Calculated properties

When BiCsBrF₃ (C2/m, no. 12) is calculated with r2SCAN meta-GGA, the electrons per atom (filled shells, Br 4p) is 5.6, the band centre from the valence band top (filled shells, Br 4p) is -0.59 eV, the electrons per atom (filled shells, F 2p) is 5.7 and the band centre from the valence band top (filled shells, F 2p) is -3.09 eV.
When Sm₃BO₃S₃ (P1̄, no. 2) is calculated with r2SCAN meta-GGA, the electrons per atom (filled shells, Sm 5d) is 1.6, the band centre from the valence band top (filled shells, Sm 5d) is -3.50 eV, the electrons per atom (filled shells, B 2p) is 1.0, the band centre from the valence band top (filled shells, B 2p) is -6.13 eV, the electrons per atom (filled shells, O 2p) is 4.9 and the band centre from the valence band top (filled shells, O 2p) is -4.43 eV.
When Y₃SrSe₄ (Cmmm, no. 65) is calculated with r2SCAN+rVV10, the electrons per atom (filled shells, Y 4d) is 2.2, the electrons per atom (filled shells, Se 4p) is 4.8 and the band centre from the Fermi level (filled shells, Se 4p) is -5.04 eV.
When ZnRh₅B₂ (Immm, no. 71) is calculated with r2SCAN meta-GGA, the electrons per atom (filled shells, Rh 4d) is 8.2, the band centre from the Fermi level (filled shells, Rh 4d) is -3.00 eV, the electrons per atom (filled shells, Zn 3d) is 10, the band centre from the Fermi level (filled shells, Zn 3d) is -6.98 eV, the electrons per atom (filled shells, B 2p) is 2.3 and the band centre from the Fermi level (filled shells, B 2p) is -4.75 eV.
We ran r2SCAN meta-GGA on SnIn₃Mg₁₂ (P4/mmm, no. 123) and found that its electrons per atom (filled shells, In 5s) is 1.7, its band centre from the Fermi level (filled shells, In 5s) is -5.61 eV, its electrons per atom (filled shells, In 5p) is 3.6, its band centre from the Fermi level (filled shells, In 5p) is -2.49 eV, its electrons per atom (filled shells, Sn 5s) is 1.8 and its band centre from the Fermi level (filled shells, Sn 5s) is -7.48 eV.
When FePbNaO₄ (Pmc2₁, no. 26) is calculated with r2SCAN+U, the electrons per atom (filled shells, O 2p) is 5.0 and the band centre from the valence band top (filled shells, O 2p) is -2.42 eV.
We ran r2SCAN meta-GGA on YAu5 (F-43m) and found that its electrons per atom (filled shells, Y 4d) is 2.1, its band centre from the Fermi level (filled shells, Y 4d) is -3.26 eV, its electrons per atom (filled shells, Au 5d) is 9.7 and its band centre from the Fermi level (filled shells, Au 5d) is -4.75 eV.
We ran r2SCAN meta-GGA on CoLa₂GeN (P2₁/m, no. 11) and found that its electrons per atom (filled shells, Ge 4s) is 1.4, its band centre from the Fermi level (filled shells, Ge 4s) is -8.34 eV, its electrons per atom (filled shells, Ge 4p) is 3.1, its band centre from the Fermi level (filled shells, Ge 4p) is -1.99 eV, its electrons per atom (filled shells, N 2p) is 4.0 and its band centre from the Fermi level (filled shells, N 2p) is -3.49 eV.
When U₂TlK₃Se₆ (C2/m, no. 12) is calculated with r2SCAN+rVV10, the electrons per atom (filled shells, K 3p) is 6.0, the band centre from the valence band top (filled shells, K 3p) is -13.96 eV, the electrons per atom (filled shells, Tl 6s) is 1.9, the band centre from the valence band top (filled shells, Tl 6s) is -4.19 eV, the electrons per atom (filled shells, Tl 6p) is 1.1 and the electrons per atom (filled shells, U 6d) is 2.3.
When CuNi₄Mg₅ (P4/mmm, no. 123) is calculated with r2SCAN meta-GGA, the electrons per atom (filled shells, Ni 3d) is 9.1, the band centre from the Fermi level (filled shells, Ni 3d) is -1.63 eV, the electrons per atom (filled shells, Cu 3d) is 9.9 and the band centre from the Fermi level (filled shells, Cu 3d) is -3.16 eV.
We ran r2SCAN+rVV10 on ordered MnTe₀.₅Se₁.₅ (P3̄m1, no. 164) and found that its electrons per atom (filled shells, Mn 3d) is 5.4, its band centre from the Fermi level (filled shells, Mn 3d) is -3.50 eV, its electrons per atom (filled shells, Te 5s) is 1.9, its band centre from the Fermi level (filled shells, Te 5s) is -11.31 eV, its electrons per atom (filled shells, Te 5p) is 4.3 and its band centre from the Fermi level (filled shells, Te 5p) is -2.82 eV.
When HfZrCuZn (F-43m) is calculated with r2SCAN meta-GGA, the electrons per atom (filled shells, Zn 3d) is 9.9 and the band centre from the Fermi level (filled shells, Zn 3d) is -7.32 eV.
We ran r2SCAN meta-GGA on ReInBa₄O₈ (Cmmm, no. 65) and found that its electrons per atom (filled shells, Ba 5p) is 5.9, its band centre from the valence band top (filled shells, Ba 5p) is -12.83 eV, its electrons per atom (filled shells, In 5s) is 0.5, its band centre from the valence band top (filled shells, In 5s) is -7.04 eV, its electrons per atom (filled shells, In 5p) is 0.7 and its band centre from the valence band top (filled shells, In 5p) is -5.07 eV.
We ran r2SCAN meta-GGA on ZnIr₃Sr₂Ge₄ (P4̄m2, no. 115) and found that its electrons per atom (filled shells, Ge 4p) is 3.1 and its band centre from the Fermi level (filled shells, Ge 4p) is -3.57 eV.
When α-Pb3V2O8 (C2) is calculated with r2SCAN meta-GGA, the electrons per atom (filled shells, Pb 6s) is 1.8, the band centre from the valence band top (filled shells, Pb 6s) is -5.29 eV, the electrons per atom (filled shells, Pb 6p) is 0.9, the band centre from the valence band top (filled shells, Pb 6p) is -3.12 eV, the electrons per atom (filled shells, V 3d) is 2.9 and the band centre from the valence band top (filled shells, V 3d) is -3.20 eV.
When Y4InGe3 (Pmm2) is calculated with r2SCAN meta-GGA, the electrons per atom (filled shells, Ge 4s) is 1.3, the band centre from the Fermi level (filled shells, Ge 4s) is -8.69 eV, the electrons per atom (filled shells, Ge 4p) is 3.0 and the band centre from the Fermi level (filled shells, Ge 4p) is -2.63 eV.